{"compound": "chalcopyrite lithium indium ditelluride", "space_group": "I-42d, #122", "method": "r²SCAN", "magnetic moment [μB/atom]": 0.00}
{"compound": "Lu3SiC", "space_group": "Cmcm, #63", "method": "r²SCAN", "remark": "the magnetic order is undecided", "magnetic moment [μB/atom]": 0.00}
{"compound": "Ti4TaV", "space_group": "C2/m, #12", "method": "r²SCAN", "magnetic moment [μB/atom]": 0.00}
{"compound": "K2SnO2", "space_group": "P-1, #2", "method": "r2SCAN+rVV10", "magnetic moment [μB/atom]": 0.00}
{"compound": "Cu2GeTeS2", "space_group": "Cm, #8", "method": "HSE06", "magnetic moment [μB/atom]": 0.00}
{"compound": "Na7Sr8Mn8CoH48", "space_group": "P1, #1", "method": "r²SCAN", "remark": "the magnetic order is undecided", "magnetic moment [μB/atom]": 0.25}
{"compound": "beta-magnesium molybdate", "method": "HSE06", "magnetic moment [μB/atom]": 0.00}
{"compound": "TiRh", "space_group": "P4/mmm, #123", "method": "r2SCAN+rVV10", "remark": "the magnetic order is undecided", "magnetic moment [μB/atom]": 0.00}